Calculated properties

| compound | symmetry | case | theory | distance from the O defect atom to the nearest Pt site of the perfect lattice [Å] |
|---|---|---|---|---|
| trigonal Pt2Al3 | #164 | O at a vacancy of Pt near Pt on Al's site, on one Al 2d site | DFT (r2SCAN) | 1.49 |